First-principles data

According to r²SCAN+rVV10//rev-vdW-DF2, *Ir(C2H5)Cl2 + *H → *IrCl2 + *C2H6 on Ir(111) (remark: the same calculation in rev-vdW-DF2 missed its lab check) has an Ea relative to separately adsorbed reactants of 0.74 eV. At the rev-vdW-DF2 level, the reaction CH2C(O)CHC(CH2)O* + O* → CH2C(O)CHC(CH)O* + OH* on Rh(211) (remark: this method missed its lab check) shows an Ea relative to separately adsorbed reactants of 1.42 eV. According to r²SCAN+rVV10//rev-vdW-DF2, the reaction MoHCp(CO)3* + O* → MoH(CO)3* + cyclo[CH(O)CHCHCHCH]* on Mo(110) (remark: the same calculation in rev-vdW-DF2 missed its lab check; only an estimate, as no saddle converged) has an Ea relative to separately adsorbed reactants of 3.18 eV. According to rev-vdW-DF2, the reaction Ru(Me-amd)2(CO)2* + H* → Ru(Me-amd)(CO)2* + HMe-amd* on Ru(10-15) (HMe-amd: N,N'-dimethylacetamidine, Me-amd: N,N'-dimethylacetamidinate) (remark: this method missed its lab check; a lower path, on which other bonds change too, may exist; only an estimate, as no saddle converged; further bonds break past the saddle) has an Ea relative to separately adsorbed reactants of 1.23 eV. At the optB88-vdW//rev-vdW-DF2 level, the reaction MoCl4* + SiH3* → MoCl3* + SiH3Cl* on Si-terminated tetragonal MoSi2(112) (remark: the same calculation in rev-vdW-DF2 missed its lab check; further bonds break past the saddle) shows an Ea relative to separately adsorbed reactants of 0.77 eV. According to RPBE//rev-vdW-DF2, *CHCHCO + *O → *CCHCO + *OH on Ni(111) has an Ea relative to separately adsorbed reactants of 1.39 eV.